According to HSE12s, PbAg6Mg5 (No. 12) has a calculated E_gap of 0.00 eV.
According to DFT (PBEsol), a neutral Si vacancy in PuPd2Si2 (Fmmm) (30-atom cell, from the pure elements) has an E_f of 2.52 eV.
At the r2SCAN meta-GGA level, Ga incorporated on the Al sublattice in AlPt3 (No. 221) (1-in-8 replacement) shows a substitutional energy of 1.02 eV.
According to SCAN+rVV10, In2SeS (No. 156) has a calculated maximum bandgap in the neighbourhood of the Fermi energy of 0.800 eV and a calculated ε(lowest unoccupied) − ε(highest occupied) of 0.800 eV.
At the DFT-LDA level, NbYSi (No. 139) (remark: doubtful: it includes the strain energy of another functional's geometry) shows a ΔHf of -0.64 eV per atom.
According to r2SCAN+SOC, a (1 0 0) slab of PbCs2F2Cl2 (No. 139) (slab thickness = 12.2 Å) has an electron affinity of 2.10 eV.
At the HSE06 hybrid DFT level, a (1 0 0) slab of Pt10GeSi4 (No. 12) (slab thickness = 10.2 Å) (remark: doubtful: it includes the strain energy of another functional's geometry) shows a surface energy σ of 1.54 J m⁻².
According to HSE06 hybrid DFT, a (1 1 0) slab of double perovskite WCaBa2O6 (No. 225) (slab thickness = 8.9 Å) has a surface energy σ of 1.01 J m⁻².
According to HSE06 hybrid DFT, a (001) thin film of Zr3As2 (around 10 angstroms thick, outermost zirconium swapped out for titanium) (remark: doubtful) has a work function Φ of 3.78 eV.
At the DFT (PBEsol) level, the (010) surface of LaYS3 (P21/m) (11.9 Å film) shows a surface energy σ of 0.90 J m⁻².
According to HSE06 hybrid DFT, Zn2AuPd6 (No. 69) (remark: doubtful: it includes the strain energy of another functional's geometry) has a ΔHf of -0.41 eV per atom.
At the HSE06 hybrid DFT level, the (11-20) surface of CdSnAsSb (R3m) (8.9 Å film) (remark: doubtful: it includes the strain energy of another functional's geometry) shows a surface energy σ of 0.45 J m⁻².
According to HSE06 hybrid DFT, a (1 0 0) slab of Ag3PTe4 (No. 31) (slab thickness = 17.3 Å) has an electron affinity of 3.61 eV.
At the HSE06 hybrid DFT level, FeRbO6I (No. 149) shows a calculated maximum bandgap in the neighbourhood of the Fermi energy of 3.107 eV, a calculated ε(lowest unoccupied) − ε(highest occupied) of 3.107 eV and a largest on-site spin moment of 1.883 μB.
At the r2SCAN+rVV10 level, neutral antisite Yb on the Pt sublattice in PtYbSb (No. 216) (24-atom cell, μi = μi(pure element)) shows an E_f of 2.58 eV.
At the DFT (PBEsol) level, the (010) surface of CsBr3 (Pnma) (9.8 Å film) shows an electron affinity of 3.80 eV.
At the DFT (PBEsol) level, a (11-20) slab of Co2Ru5 (No. 166) (slab thickness = 5.3 Å) shows a magnetic moment of 0.46 Bohr magnetons per atom.
According to r2SCAN meta-GGA, a neutral C interstitial in Ti8C4O3 (C2/m) (30-atom cell) has a maximum atomic displacement in the host lattice of 2.948 Å.
According to HSE06 hybrid DFT, a neutral vacancy on the Cd sublattice (site 2 of 5) in ZnCd5S4Se2 (No. 8) (24 atoms per supercell) (remark: doubtful) has a total spin magnetic moment of the cell of 2 μB.
At the DFT (PBEsol) level, Ca4Fe4P4CN3 (I4mm) shows a ΔHf of -0.91 eV per atom.
At the r2SCAN meta-GGA level, a sheet of NiC4N2H8O4 (C2/m) (1 layer) (remark: doubtful) shows a harmonic mean of the directional hole effective masses of 1.107 m_e.
According to HSE06+D3, an isolated sheet of Ga2Se5 (No. 12) (1 layer thick) has a nearest-neighbor distance averaged over all atoms of 2.418 Å, a thickness t measured between outermost atomic centres of 3.413 Å, a cell parameter a of 3.774 Å and a unit-cell edge length b of 15.37 Å.
According to r2SCAN meta-GGA, Ge incorporated on the Si sublattice in MnP-type PdSi (No. 62) (1-in-16 replacement) has a cell parameter a of 5.610 Å, a unit-cell edge length b of 3.436 Å, a lattice parameter c of 6.161 Å, a mean dopant–neighbour distance over the 8 closest atoms of 2.625 Å and a change in cell volume per atom of 0.584 %.
At the DFT (PBEsol) level, AuNiLa2Mg4 (No. 38) shows a wavenumber of the lowest-lying optical phonon at the Brillouin zone centre (negative if imaginary) of 66.69 cm-1.